Simulation summary

Q: What does DFT (r2SCAN) give for H_i diffusion in tantalum nitride Ta5N6 (P63/mcm) (at the highest saddle for diffusion along [001], H next to 1 N) (remark: the real crystal is probably full of vacancies, unlike this ideal one)?
A: The lower vibrational energy ħω of H perpendicular to the migration path (host atoms fixed) is 142 meV and the higher vibrational energy ħω of H perpendicular to the migration path (host atoms fixed) is 186 meV.